## tetragonal Be₂SnGeAs₄ in I-4
MACE-MPA-0 (machine-learned potential) results
elastic constant C44: 44.76 GPa
Poisson's ratio (Hill average): 0.267
longitudinal speed of sound in a polycrystal: 4.778 km/s
transverse speed of sound in a polycrystal: 2.695 km/s
elastic Debye temperature: 321.1 K